Mn2Mo3O8 [No. 186] / r2SCAN+D3 (remark: D3 may have made this false) / magnetic moment 0.00 μB/atom
PrNi5 [P6/mmm] / vdW-DF3-opt2 (remark: 4f moments left out) / magnetic moment 0.23 μB/atom